Computed values

crystal & space group & system & theory & remark & result \\
\hline
In₃Al₂Sb₂As₃ & R3m & - & r2SCAN meta-GGA & - & lattice constant a 4.331 Å; lattice constant c 53.15 Å; density 5.000 g/cm³; mean distance to the nearest neighbour 2.597 Å; shortest distance from Sb to its first shell of neighbours 2.657 Å; longest distance from Sb to its first shell of neighbours 2.834 Å \\
Ag₄SnSb & P4/mmm & - & DFT-LDA & - & formation energy 0.1 eV/atom \\
YScAg₂ & Fm3̄m & - & DFT (PBEsol) & - & volume 21 Å³/atom \\
ZrMoZn4 & F-43m & - & HSE06 hybrid DFT & without LO-TO splitting & highest zone-center phonon frequency 321 cm-1 \\
Pt2NiGe & Fmmm & - & r2SCAN meta-GGA & - & volume 14 Å³/atom \\
InB₂As₂Sb & Imm2 & - & HSE12s & - & density of states within about 0.2 eV of the Fermi level 0.195 states/eV per atom \\
RaAgSF & P4/nmm & - & PET-MAD-S 1.6 (machine-learned potential) & - & formation energy -2.2 eV/atom \\
BeCdSn₂SbAs₃ & Cm & under biaxial strain of -3.6% in the (001) plane & DFT (PBEsol) & - & lowest optical phonon at the zone centre (negative if imaginary) 45.80 cm⁻¹ \\
MgRuIrSn & Imm2 & - & rMS-RPBEl & - & theoretical band gap 0.0 eV \\
KAuS₂ & P4/mbm & - & DFT (PBEsol) & - & elastic constant C13 13.00 GPa; elastic constant C33 115.5 GPa; elastic constant C44 7.95 GPa; Poisson's ratio (Hill average) 0.294; longitudinal speed of sound in a polycrystal 2.953 km/s; transverse speed of sound in a polycrystal 1.596 km/s \\
Mg₃Cu₃Ge & R3̄m & - & DFT (PBEsol) & - & lowest optical phonon at the zone centre (negative if imaginary) -48.29 cm⁻¹ \\
CsNaO & P4/nmm & - & DFT-LDA & doubtful: it relaxed to a cell whose proportions differ from the given one's by over 8%; without LO-TO splitting & highest zone-center phonon frequency 338 cm-1 \\
NbMoN & P4/nmm & +2% biaxial strain in the (001) plane & DFT (PBEsol) & - & volume 13 Å³/atom \\
NbAl & Cmmm & - & r2SCAN meta-GGA & - & formation energy -0.4 eV/atom \\
CsKBr2 & R-3m & at 2 GPa & HSE06+BSE & - & refractive index at 589 nm with excitons 1.843 \\
In₅AlP₄As₂ & P3m1 & - & GFN1-xTB (tight binding) & - & shear modulus (Hill average) 21.84 GPa; Young's modulus (Hill average) 58.80 GPa; elastic constant C11 94.74 GPa; elastic constant C12 50.83 GPa; elastic constant C13 41.26 GPa; elastic constant C33 119.3 GPa \\